Calculated properties

r2SCAN+rVV10 predicts that rock-salt NbN(100) on orthorhombic CaSO4(010) (remark: this method failed a lab check: work of separation) has an interfacial work of separation of 0.766 J m-2.
r2SCAN+rVV10 predicts that face-centered cubic Pd(100) on tetragonal Fe2B(101) has an interfacial work of separation of 4.08 J m-2, a minimum atom–atom distance between film and substrate of 2.13 Å and a contact potential difference of 0.965 eV.